Simulation summary

Compound, Symmetry, System, Functional, Result
Ba4SnTe5, I4, H at an interstitial site (H(i)), "r²SCAN, against HSE06's band edges", "donor ionization energy 1.26 eV; acceptor ionization energy 1.10 eV; deepest defect energy level (above the VBM or below the CBM, whichever is closer) 1.10 eV; E_f(H_i⁺, EF = E_VBM) 0.63 eV"
AlCuMg2Te4, I-4, H at an interstitial site (H(i)), "r²SCAN+rVV10, against HSE06's band edges", "donor ionization energy 1.59 eV; acceptor ionization energy 0.97 eV; deepest defect energy level (above the VBM or below the CBM, whichever is closer) 0.97 eV; E_f(H_i⁺, EF = E_VBM) 0.89 eV"
Cu2SeSiTe2, Cmc2_1, H at an interstitial site (H(i)), "r²SCAN+rVV10, against HSE06's band edges", "donor ionization energy 0.85 eV; acceptor ionization energy 0.16 eV; deepest defect energy level (above the VBM or below the CBM, whichever is closer) 0.16 eV; E_f(H_i⁺, EF = E_VBM) 1.33 eV"
LaYAl2O6, Pmn21, interstitial Cu, "r²SCAN, against HSE06's band edges", "donor ionization energy 1.08 eV; acceptor ionization energy 5.59 eV; deepest defect energy level (above the VBM or below the CBM, whichever is closer) 2.01 eV"